First-principles data

Q: What does optB88-vdW//r2SCAN+rVV10 give for the reaction imidazole* → imidazole at a full inhibitor layer of imidazole (bound by imidazole + OH* → C3H3N2* + H2O; 3.3 per nm²) on amorphous HfO2 with 6.7 OH per nm² (1.19 nm² cell) (remark: r2SCAN+rVV10 missed its lab check on layers' densities and losses; one patch of a glass that a learned potential made)?
A: The reaction energy to the separated products is 1.86 eV.

Q: What does optB88-vdW//r2SCAN+rVV10 give for the reaction O-H* + Ru(tmm)(CO)3 → O-Ru(CO)3(tmm·H)* (Ru(tmm)(CO)3 = tricarbonyl(trimethylenemethane)ruthenium) at a full inhibitor layer of butanethiol (bound by BuSH → C4H9S* + H*; 0.7 per nm²) on amorphous SiO2 after drying, with exposed, strained Si and a free OH coverage of 1.4 per nm² (surface cell area 1.45 nm²) (remark: not checked against measurements; one patch of a glass that a learned potential made; the slab has a lower form)?
A: The ΔEr for forming the adsorbed products from the non-interacting reactants is -1.08 eV.